MgNi$_2$O$_4$ in I4$_1$/a, no. 88, point defect $\mathrm{Mn_{Ni}}$, 12.5% Mn | DFT (PBE) | N(E) within ~0.4 eV of E$_F$ 0.375 states/eV per atom | spin polarization near E$_F$ 86.25 % | M$_{tot}$ per cell 10.99 μB | maximum local spin moment 2.745 μB